Calculated properties

Task: estimate the HSE06 with spin–orbit coupling result for p-type carriers in ordered MgTe<sub>0.5</sub>S<sub>0.5</sub> (I-42d).
Answer: Seebeck coefficient (1e+18 cm⁻³ doping, 300 K) 633 μV/K, Seebeck coefficient (1e+19 cm⁻³ doping, 300 K) 437 μV/K, Seebeck coefficient (1e+20 cm⁻³ doping, 300 K) 257 μV/K and Seebeck coefficient (1e+21 cm⁻³ doping, 300 K) 126 μV/K

Task: estimate the HSE06 with spin–orbit coupling result for free carriers (electrons) in AgCuCdSiTe<sub>4</sub> (I-4).
Answer: Seebeck coefficient (1e+18 cm⁻³ doping, 300 K) -244 μV/K, Seebeck coefficient (1e+19 cm⁻³ doping, 300 K) -130 μV/K and Seebeck coefficient (1e+20 cm⁻³ doping, 300 K) -63 μV/K

Task: estimate the r2SCAN with spin–orbit coupling result for free carriers (electrons) in Cu<sub>2</sub>WSe<sub>4</sub> (P-42m) (remark: The undoped crystal's own electrons and holes change the coefficient by 10 μV/K or more up to 10¹⁸ per cm³ at 900 K, and the second set's often at heavier doping and lower temperature too. Those values hang on the gap, and on giving electrons and holes the same relaxation time. r2SCAN usually makes a gap too narrow. HSE06 gives these bands a gap of 1.59 eV).
Answer: Seebeck coefficient (1e+18 cm⁻³ doping, 300 K) -564 μV/K, Seebeck coefficient (1e+19 cm⁻³ doping, 300 K) -366 μV/K, Seebeck coefficient (1e+20 cm⁻³ doping, 300 K) -177 μV/K and Seebeck coefficient (1e+21 cm⁻³ doping, 300 K) -50 μV/K

Q: What does HSE06 with spin–orbit coupling give for free carriers (electrons) in TlNbOBr<sub>4</sub> (C2)?
A: The Seebeck coefficient (1e+18 cm⁻³ doping, 300 K) is -579 μV/K, the Seebeck coefficient (1e+19 cm⁻³ doping, 300 K) is -380 μV/K, the Seebeck coefficient (1e+20 cm⁻³ doping, 300 K) is -183 μV/K and the Seebeck coefficient (1e+21 cm⁻³ doping, 300 K) is -29 μV/K.

Task: estimate the r2SCAN with spin–orbit coupling result for electrons in AgCSO3F3 (R-3).
Answer: Seebeck coefficient (1e+18 cm⁻³ doping, 300 K) -545 μV/K, Seebeck coefficient (1e+19 cm⁻³ doping, 300 K) -347 μV/K, Seebeck coefficient (1e+20 cm⁻³ doping, 300 K) -152 μV/K and Seebeck coefficient (1e+21 cm⁻³ doping, 300 K) -24 μV/K

Task: estimate the HSE06 with spin–orbit coupling result for free carriers (electrons) in Rb<sub>3</sub>ScCl<sub>6</sub> (Fm-3m).
Answer: Seebeck coefficient (1e+18 cm⁻³ doping, 300 K) -737 μV/K, Seebeck coefficient (1e+19 cm⁻³ doping, 300 K) -538 μV/K, Seebeck coefficient (1e+20 cm⁻³ doping, 300 K) -340 μV/K and Seebeck coefficient (1e+21 cm⁻³ doping, 300 K) -142 μV/K

Q: What does HSE06 with spin–orbit coupling give for p-type carriers in Sr<sub>3</sub>Ga<sub>2</sub>O<sub>6</sub> (I4/mmm)?
A: The Seebeck coefficient (1e+18 cm⁻³ doping, 300 K) is 555 μV/K, the Seebeck coefficient (1e+19 cm⁻³ doping, 300 K) is 357 μV/K, the Seebeck coefficient (1e+20 cm⁻³ doping, 300 K) is 166 μV/K and the Seebeck coefficient (1e+21 cm⁻³ doping, 300 K) is 65 μV/K.

Q: What does r2SCAN with spin–orbit coupling give for free carriers (electrons) in Na<sub>2</sub>CrO<sub>4</sub> (Cmcm)?
A: The Seebeck coefficient (1e+18 cm⁻³ doping, 300 K) is -732 μV/K, the Seebeck coefficient (1e+19 cm⁻³ doping, 300 K) is -534 μV/K, the Seebeck coefficient (1e+20 cm⁻³ doping, 300 K) is -337 μV/K and the Seebeck coefficient (1e+21 cm⁻³ doping, 300 K) is -153 μV/K.

Task: estimate the r2SCAN with spin–orbit coupling result for free carriers (electrons) in AgO (P2<sub>1</sub>/c) (remark: The undoped crystal's own electrons and holes change the coefficient by 10 μV/K or more up to 10¹⁹ per cm³ at 300 K, up to 10²⁰ at 600 K and up to 10²¹ at 900 K, and the second set's often at heavier doping and lower temperature too. Those values hang on the gap, and on giving electrons and holes the same relaxation time. r2SCAN usually makes a gap too narrow. HSE06 gives these bands a gap of 0.84 eV).
Answer: Seebeck coefficient (1e+18 cm⁻³ doping, 300 K) -200 μV/K, Seebeck coefficient (1e+19 cm⁻³ doping, 300 K) -328 μV/K, Seebeck coefficient (1e+20 cm⁻³ doping, 300 K) -210 μV/K and Seebeck coefficient (1e+21 cm⁻³ doping, 300 K) -70 μV/K

Q: What does HSE06 with spin–orbit coupling give for p-type carriers in luzonite-type In<sub>0.25</sub>Ga<sub>0.75</sub>P?
A: The Seebeck coefficient (1e+18 cm⁻³ doping, 300 K) is 510 μV/K, the Seebeck coefficient (1e+19 cm⁻³ doping, 300 K) is 317 μV/K, the Seebeck coefficient (1e+20 cm⁻³ doping, 300 K) is 150 μV/K and the Seebeck coefficient (1e+21 cm⁻³ doping, 300 K) is 44 μV/K.

Q: What does r2SCAN with spin–orbit coupling give for free carriers (electrons) in cubic inverse perovskite Ca<sub>3</sub>SiO (remark: The undoped crystal's own electrons and holes change the coefficient by 10 μV/K or more up to 10¹⁸ per cm³ at 300 K, up to 10¹⁹ at 600 K and up to 10¹⁹ at 900 K, and the second set's often at heavier doping and lower temperature too. Those values, of which some even have their sign reversed, hang on the gap, and on giving electrons and holes the same relaxation time. r2SCAN usually makes a gap too narrow. HSE06 gives these bands a gap of 0.46 eV)?
A: The Seebeck coefficient (1e+18 cm⁻³ doping, 300 K) is -300 μV/K, the Seebeck coefficient (1e+19 cm⁻³ doping, 300 K) is -142 μV/K and the Seebeck coefficient (1e+20 cm⁻³ doping, 300 K) is -52 μV/K.

Q: What does HSE06 with spin–orbit coupling give for free carriers (electrons) in ZnTa<sub>2</sub>O<sub>6</sub> (C2/m)?
A: The Seebeck coefficient (1e+18 cm⁻³ doping, 300 K) is -725 μV/K, the Seebeck coefficient (1e+19 cm⁻³ doping, 300 K) is -528 μV/K, the Seebeck coefficient (1e+20 cm⁻³ doping, 300 K) is -336 μV/K and the Seebeck coefficient (1e+21 cm⁻³ doping, 300 K) is -165 μV/K.

Q: What does r2SCAN with spin–orbit coupling give for electrons in NbOI3 (C2) (remark: The undoped crystal's own electrons and holes change the coefficient by 10 μV/K or more up to 10¹⁸ per cm³ at 600 K and up to 10¹⁹ at 900 K, and the second set's often at heavier doping and lower temperature too. Those values, of which some even have their sign reversed, hang on the gap, and on giving electrons and holes the same relaxation time. r2SCAN usually makes a gap too narrow. HSE06 gives these bands a gap of 1.42 eV)?
A: The Seebeck coefficient (1e+18 cm⁻³ doping, 300 K) is -707 μV/K, the Seebeck coefficient (1e+19 cm⁻³ doping, 300 K) is -508 μV/K, the Seebeck coefficient (1e+20 cm⁻³ doping, 300 K) is -309 μV/K and the Seebeck coefficient (1e+21 cm⁻³ doping, 300 K) is -106 μV/K.

Task: estimate the r2SCAN with spin–orbit coupling result for electrons in Sr3GaP3 (Cmce) (remark: The undoped crystal's own electrons and holes change the coefficient by 10 μV/K or more up to 10¹⁸ per cm³ at 900 K, and the second set's often at heavier doping and lower temperature too. Those values hang on the gap, and on giving electrons and holes the same relaxation time. r2SCAN usually makes a gap too narrow. HSE06 gives these bands a gap of 1.37 eV).
Answer: Seebeck coefficient (1e+18 cm⁻³ doping, 300 K) -415 μV/K, Seebeck coefficient (1e+19 cm⁻³ doping, 300 K) -224 μV/K, Seebeck coefficient (1e+20 cm⁻³ doping, 300 K) -77 μV/K and Seebeck coefficient (1e+21 cm⁻³ doping, 300 K) -34 μV/K

Task: estimate the HSE06 with spin–orbit coupling result for free carriers (electrons) in InPS<sub>4</sub> (I-4).
Answer: Seebeck coefficient (1e+18 cm⁻³ doping, 300 K) -397 μV/K, Seebeck coefficient (1e+19 cm⁻³ doping, 300 K) -215 μV/K, Seebeck coefficient (1e+20 cm⁻³ doping, 300 K) -120 μV/K and Seebeck coefficient (1e+21 cm⁻³ doping, 300 K) -59 μV/K

Q: What does HSE06 with spin–orbit coupling give for free carriers (electrons) in stannite-type Cu<sub>2</sub>ZnSiSe<sub>4</sub>?
A: The Seebeck coefficient (1e+18 cm⁻³ doping, 300 K) is -253 μV/K, the Seebeck coefficient (1e+19 cm⁻³ doping, 300 K) is -95 μV/K and the Seebeck coefficient (1e+20 cm⁻³ doping, 300 K) is -45 μV/K.

Q: What does HSE06 with spin–orbit coupling give for p-type carriers in ScSe<sub>2</sub> (C2/m)?
A: The Seebeck coefficient (1e+18 cm⁻³ doping, 300 K) is 430 μV/K, the Seebeck coefficient (1e+19 cm⁻³ doping, 300 K) is 237 μV/K, the Seebeck coefficient (1e+20 cm⁻³ doping, 300 K) is 84 μV/K and the Seebeck coefficient (1e+21 cm⁻³ doping, 300 K) is 35 μV/K.

Q: What does HSE06 with spin–orbit coupling give for electrons in Bi2Se2S (R3m)?
A: The Seebeck coefficient (1e+18 cm⁻³ doping, 300 K) is -290 μV/K, the Seebeck coefficient (1e+19 cm⁻³ doping, 300 K) is -120 μV/K and the Seebeck coefficient (1e+20 cm⁻³ doping, 300 K) is -44 μV/K.

Task: estimate the r2SCAN with spin–orbit coupling result for p-type carriers in monoclinic RbTaO<sub>3</sub> (remark: The holes are so heavy that they may hop rather than move in bands, which the calculation assumes).
Answer: Seebeck coefficient (1e+18 cm⁻³ doping, 300 K) 737 μV/K, Seebeck coefficient (1e+19 cm⁻³ doping, 300 K) 539 μV/K, Seebeck coefficient (1e+20 cm⁻³ doping, 300 K) 340 μV/K and Seebeck coefficient (1e+21 cm⁻³ doping, 300 K) 136 μV/K

Task: estimate the r2SCAN with spin–orbit coupling result for holes in Cu2MgSiSe4 (Pmn21).
Answer: Seebeck coefficient (1e+18 cm⁻³ doping, 300 K) 503 μV/K, Seebeck coefficient (1e+19 cm⁻³ doping, 300 K) 309 μV/K, Seebeck coefficient (1e+20 cm⁻³ doping, 300 K) 143 μV/K and Seebeck coefficient (1e+21 cm⁻³ doping, 300 K) 63 μV/K

Task: estimate the r2SCAN with spin–orbit coupling result for holes in Ba8In8O19 (Cm) (remark: The holes are so heavy that they may hop rather than move in bands, which the calculation assumes).
Answer: Seebeck coefficient (1e+18 cm⁻³ doping, 300 K) 689 μV/K, Seebeck coefficient (1e+19 cm⁻³ doping, 300 K) 490 μV/K, Seebeck coefficient (1e+20 cm⁻³ doping, 300 K) 293 μV/K and Seebeck coefficient (1e+21 cm⁻³ doping, 300 K) 97 μV/K

Task: estimate the r2SCAN with spin–orbit coupling result for free carriers (electrons) in YbB<sub>6</sub> (Pm-3m) (remark: The undoped crystal's own electrons and holes change the coefficient by 10 μV/K or more up to 10²¹ per cm³ at 300 K, up to 10²¹ at 600 K and up to 10²¹ at 900 K, and the second set's often at heavier doping and lower temperature too. Those values hang on the gap, and on giving electrons and holes the same relaxation time. r2SCAN usually makes a gap too narrow).
Answer: Seebeck coefficient (1e+18 cm⁻³ doping, 300 K) -121 μV/K, Seebeck coefficient (1e+19 cm⁻³ doping, 300 K) -120 μV/K, Seebeck coefficient (1e+20 cm⁻³ doping, 300 K) -118 μV/K and Seebeck coefficient (1e+21 cm⁻³ doping, 300 K) -90 μV/K

Q: What does r2SCAN with spin–orbit coupling give for free carriers (electrons) in 2H-CuScO<sub>2</sub> (P6<sub>3</sub>/mmc)?
A: The Seebeck coefficient (1e+18 cm⁻³ doping, 300 K) is -599 μV/K, the Seebeck coefficient (1e+19 cm⁻³ doping, 300 K) is -402 μV/K, the Seebeck coefficient (1e+20 cm⁻³ doping, 300 K) is -215 μV/K and the Seebeck coefficient (1e+21 cm⁻³ doping, 300 K) is -93 μV/K.

Q: What does r2SCAN with spin–orbit coupling give for electrons in SrNi2S4 (P21/m) (remark: The undoped crystal's own electrons and holes change the coefficient by 10 μV/K or more up to 10¹⁸ per cm³ at 600 K and up to 10¹⁹ at 900 K, and the second set's often at heavier doping and lower temperature too. Those values hang on the gap, and on giving electrons and holes the same relaxation time. r2SCAN usually makes a gap too narrow)?
A: The Seebeck coefficient (1e+18 cm⁻³ doping, 300 K) is -514 μV/K, the Seebeck coefficient (1e+19 cm⁻³ doping, 300 K) is -317 μV/K, the Seebeck coefficient (1e+20 cm⁻³ doping, 300 K) is -133 μV/K and the Seebeck coefficient (1e+21 cm⁻³ doping, 300 K) is -31 μV/K.

Q: What does HSE06 with spin–orbit coupling give for free carriers (electrons) in ordered Ga<sub>0.5</sub>Al<sub>0.5</sub>Te (P-6m2)?
A: The Seebeck coefficient (1e+18 cm⁻³ doping, 300 K) is -498 μV/K, the Seebeck coefficient (1e+19 cm⁻³ doping, 300 K) is -302 μV/K, the Seebeck coefficient (1e+20 cm⁻³ doping, 300 K) is -120 μV/K and the Seebeck coefficient (1e+21 cm⁻³ doping, 300 K) is -36 μV/K.

Task: estimate the r2SCAN with spin–orbit coupling result for p-type carriers in AlPO<sub>4</sub> (P2<sub>1</sub>).
Answer: Seebeck coefficient (1e+18 cm⁻³ doping, 300 K) 713 μV/K, Seebeck coefficient (1e+19 cm⁻³ doping, 300 K) 515 μV/K, Seebeck coefficient (1e+20 cm⁻³ doping, 300 K) 317 μV/K and Seebeck coefficient (1e+21 cm⁻³ doping, 300 K) 127 μV/K

Q: What does HSE06 with spin–orbit coupling give for free carriers (electrons) in HfS<sub>2</sub> (Fd-3m)?
A: The Seebeck coefficient (1e+18 cm⁻³ doping, 300 K) is -420 μV/K, the Seebeck coefficient (1e+19 cm⁻³ doping, 300 K) is -229 μV/K, the Seebeck coefficient (1e+20 cm⁻³ doping, 300 K) is -80 μV/K and the Seebeck coefficient (1e+21 cm⁻³ doping, 300 K) is -24 μV/K.

Task: estimate the r2SCAN with spin–orbit coupling result for free carriers (electrons) in SrF<sub>4</sub> (C2/m) (remark: The electrons are so heavy that they may hop rather than move in bands, which the calculation assumes).
Answer: Seebeck coefficient (1e+18 cm⁻³ doping, 300 K) -876 μV/K, Seebeck coefficient (1e+19 cm⁻³ doping, 300 K) -678 μV/K, Seebeck coefficient (1e+20 cm⁻³ doping, 300 K) -480 μV/K and Seebeck coefficient (1e+21 cm⁻³ doping, 300 K) -281 μV/K

Task: estimate the HSE06 with spin–orbit coupling result for holes in In2GeTe4 (I-42m).
Answer: Seebeck coefficient (1e+18 cm⁻³ doping, 300 K) 546 μV/K, Seebeck coefficient (1e+19 cm⁻³ doping, 300 K) 359 μV/K, Seebeck coefficient (1e+20 cm⁻³ doping, 300 K) 169 μV/K and Seebeck coefficient (1e+21 cm⁻³ doping, 300 K) 36 μV/K

Q: What does HSE06 with spin–orbit coupling give for electrons in YCuMgSe3 (P21/m)?
A: The Seebeck coefficient (1e+18 cm⁻³ doping, 300 K) is -404 μV/K, the Seebeck coefficient (1e+19 cm⁻³ doping, 300 K) is -213 μV/K and the Seebeck coefficient (1e+20 cm⁻³ doping, 300 K) is -68 μV/K.

Q: What does r2SCAN with spin–orbit coupling give for free carriers (electrons) in dolomite CaMg(CO<sub>3</sub>)<sub>2</sub> (R-3)?
A: The Seebeck coefficient (1e+18 cm⁻³ doping, 300 K) is -605 μV/K, the Seebeck coefficient (1e+19 cm⁻³ doping, 300 K) is -407 μV/K, the Seebeck coefficient (1e+20 cm⁻³ doping, 300 K) is -215 μV/K and the Seebeck coefficient (1e+21 cm⁻³ doping, 300 K) is -76 μV/K.

Q: What does r2SCAN with spin–orbit coupling give for free carriers (electrons) in Cu<sub>2</sub>WO<sub>4</sub> (P-1) (remark: The undoped crystal's own electrons and holes change the coefficient by 10 μV/K or more up to 10¹⁸ per cm³ at 900 K, and the second set's often at heavier doping and lower temperature too. Those values hang on the gap, and on giving electrons and holes the same relaxation time. r2SCAN usually makes a gap too narrow. HSE06 gives these bands a gap of 2.29 eV)?
A: The Seebeck coefficient (1e+18 cm⁻³ doping, 300 K) is -698 μV/K, the Seebeck coefficient (1e+19 cm⁻³ doping, 300 K) is -500 μV/K, the Seebeck coefficient (1e+20 cm⁻³ doping, 300 K) is -304 μV/K and the Seebeck coefficient (1e+21 cm⁻³ doping, 300 K) is -127 μV/K.